Computed values

MoCl₅* dissociation into MoCl₄* and Cl* on the Si-terminated (112) surface of tetragonal MoSi₂ with 5.6 preadsorbed I atoms per nm² (supercell area of 1.24 nm²) was studied in RPBE//rev-vdW-DF2 (remark: this method puts whole depositions too far uphill; the surface itself rearranges; the layer rearranges into a higher form than its reference, and a lower one may exist; the search may have missed a lower arrangement of the layer), where its ΔE_rxn (species adsorbed separately) equals 1.18 eV.